Calculated properties

silicon phosphide (SiP) [P-3c1], carriers: electrons | HSE06 with spin-orbit coupling where it matters, at 300 K | conduction-band DOS effective mass from HSE06: 3.61 m0
Be2NiCo [P4/mmm] | r2SCAN+rVV10 | net magnetic moment μ: 0.00 μ_B/atom
TaAg3O4 [P4_122] | r2SCANh | cell volume per atom: 14.0 Å3/atom
InY4Te3 [Cmmm] | r2SCAN+rVV10 | net magnetic moment μ: 0.00 μ_B/atom
SnCdAsP [I2_12_12_1] | HSE | calculated minimum vertical gap between the valence and conduction bands: 0.75 eV
K4Ba3Bi7O21 [P4/mmm] | r2SCAN+rVV10 | cell volume per atom: 15.3 Å3/atom
ordered Cd0.25Zn0.75Se [P2_1] | r2SCAN+rVV10 | shear elastic modulus: 24 GPa | E: 65 GPa
molybdenum disilicide (MoSi2) [Fddd], (101) facet | r²SCAN | γ_surf: 1.91 J/m^2
Sr2C3 [I-43d], wavelength: 633, thickness: 10 | GGA-PBEsol | optical reflectance for 633 nm light: 64 % | quasi-static Q_LSPR (−ε_1/ε_2) at 633 nm: 1.69 | L*: 56 | a* value: 57 | b*: 41 | metric chroma (C*): 70
Bi2GeS4 (0001) [R-3m] | r2SCAN+D4 | γ_surf: 0.12 J/m^2
AlCr4B4 (121) [Immm], no spin | GGA-PBEsol | WF: 4.89 eV
Bi2Na4O [P2/m] | optB88-vdW | net magnetic moment μ: 0.00 μ_B/atom